Calculated properties

According to r²SCAN+rVV10 with HSE06 band edges, the hexagonal gallium(II) sulfide (0001)/orthorhombic iron diphosphide (010) heterojunction has a valence band step from FeP2 to GaS of 0.31 eV and a conduction band step from FeP2 to GaS of 0.98 eV.
According to r²SCAN+rVV10 with HSE06 band edges, P63/mmc Ru(0001) on Fm-3m K2Se(111) (remark: this method failed a lab check: a barrier's change between two metals on one substrate) has an n-type barrier height of -0.44 eV and a p-type barrier height of 3.41 eV.
Measurements on Fe on GaN find a Schottky barrier for electrons of 0.85 eV (n-type, chemically cleaned, air-exposed, I-V). At the r²SCAN with HSE06 band edges level, iron on gallium nitride (000-1) (remark: this method failed its lab check) shows an n-type barrier height of 0.86 eV and a p-type barrier height of 2.29 eV.
According to r²SCAN+rVV10, I4/mmm Sm2O2Te(101) on P42/mnm MgH2(110) has a W_sep of 0.92 J/m², a minimum atom–atom distance between film and substrate of 2.04 Å and a dipole potential step across the interface of -2.00 eV.